Computed values

| compound | symmetry | case | functional | remark | surface energy [J/m2] | experiment |
|---|---|---|---|---|---|---|
| ZrNb3Cr2Mn6 | Cm | (201) surface | r²SCAN | - | 2.4 | - |
| Fe2Ti4Mg(001) | No. 139 | - | r²SCAN | - | 1.7 | - |
| SiF4 | I-43m | (211) surface | r²SCAN | - | 0.1 | - |
| SrF2 | Pnma | (100) surface | r²SCAN | - | 0.6 | SrF2 (fluorite, Fm-3m): surface energy 0.42 J/m² (controlled cleavage) |
| Mn3CuNaSe4(110) | No. 215 | - | r²SCAN | perhaps lowered by a distortion | 0.5 | - |
| LaFe2Ge2 | I4/mmm | (103) surface | r²SCAN | - | 1.1 | - |
| CoMnLuSi2(104) | No. 129 | - | r²SCAN | - | 1.9 | - |
| PdCr4(110) | No. 87 | - | r2SCAN+rVV10 | - | 2.3 | - |
| AlNi5P(101) | No. 123 | NSP calculation | r²SCAN | - | 2.3 | - |
| W2Tc2H3 | Pbam | (021) surface | r²SCAN | - | 2.3 | - |
| FeMnCeB6(11-2) | No. 12 | - | r²SCAN | - | 2.3 | - |
| Sr3N2(0001) | No. 167 | - | r²SCAN | - | 0.5 | - |
| Al5CoFe4(120) | No. 83 | - | r²SCAN | - | 2.3 | - |
| Ta12Mn12C5 | Imm2 | (101) surface | r²SCAN | - | 2.4 | - |
| MoCsO3F(001) | No. 121 | - | r2SCAN+rVV10 | - | 0.4 | - |
| MnVTiZrGe2(111) | No. 26 | - | r²SCAN | - | 1.9 | - |
| MnCoSi | P-62m | (11-21) surface | r²SCAN | - | 1.8 | - |
| BeCdSn2As4 | I-42m | (102) surface | r2SCAN+rVV10 | - | 0.8 | - |
| AgSnF5·H2O | Pc | (101) surface | r²SCAN | - | 0.3 | - |
| MgHfIrAl | F-43m | (100) surface | r²SCAN | - | 1.8 | - |
| Sc4NiZn | F-43m | (331) surface, no spin | r²SCAN | - | 1.5 | - |
| BiAgCa(101) | No. 62 | - | r2SCAN+rVV10 | - | 0.8 | - |
| CeRe4Al2 | Cmmm | (010) surface | r²SCAN | - | 1.5 | - |
| KBC2O6 | C2 | (20-1) surface | r²SCAN | - | 0.6 | - |
| H6B8O15(140) | No. 39 | - | r2SCAN+rVV10 | - | 0.6 | - |
| InNaS2(10-17) | No. 166 | - | r²SCAN | - | 0.4 | - |
| GaMg3N3(001) | No. 10 | - | r²SCAN | - | 0.8 | - |
| BiAg2Sr2As(121) | No. 59 | - | r2SCAN+rVV10 | - | 0.8 | - |
| CdPo(10-12) | No. 186 | - | r²SCAN | - | 0.3 | - |
| Hf3P4 | I-43d | (211) surface | r²SCAN | - | 1.1 | - |
| TiMnRu2 | Fm-3m | (211) surface | r²SCAN | - | 2.6 | - |
| Os3Zr5C(104) | No. 123 | - | r²SCAN | - | 2.3 | - |